First-principles data

BaFeRhP2 (I-4m2), (100) surface, 3.8 Å film; HSE06 (remark: doubtful); total magnetic moment per atom: 0.61 Bohr magnetons per atom
ordered AlP0.6As0.4 (100) (#5), 17.6 Å film; HLE17; calculated band gap: 0.95 eV
Ba2Pt5Au5 (#47), substitutional silver impurity at the gold site (6-fold site), 1 in 10; MS-B86bl; DOS within ~0.4 eV of EF: 0.464 states/eV per atom
SnGe2As4 (#111), substitutional gallium impurity at the tin site, 1 in 4; HSE06 (remark: doubtful: it includes the strain energy of another functional's geometry); substitutional energy: 0.16 eV
PtSnMoS6 (#149), 2D form, 3 layers; rVV10; EA: 5.75 eV
tin ditelluride (#164); HSE06 (remark: doubtful: it includes the strain energy of another functional's geometry); E_form: -0.08 eV atom⁻¹
Co3Pt2Al (#123); BLYP; total magnetic moment per atom: 0.73 Bohr magnetons per atom
RhSn2 (#140); r2SCAN; unit-cell edge length a: 6.435 Å; unit-cell parameter c: 5.709 Å; vs lab value: a = 6.41, c = 5.656 Å (C16, phase stable above 500 C)
MgLaSc2Pd4 (#166), substitutional titanium impurity at the scandium site, 1 in 8; r2SCAN; substitutional energy: 0.89 eV
ZrHf2S6 (P-31m); r2SCAN+D3(BJ); harmonic average of the effective mass of holes over crystal directions: 0.784 m_e; Hill shear modulus: 27.06 GPa; E_VRH: 65.95 GPa; stiffness matrix element C11: 151.0 GPa; stiffness matrix element C12: 29.12 GPa; stiffness matrix element C13: 8.34 GPa
Al3P2Sb (010) (#44), 12.1 Å film; mTASK; ionization potential: 4.77 eV
Sc5InN6 (#47), neutral nitrogen self-interstitial, 48-atom cell, from the pure elements; SCAN+rVV10 (remark: doubtful: it includes the strain energy of another functional's geometry); ΔEf: 3.63 eV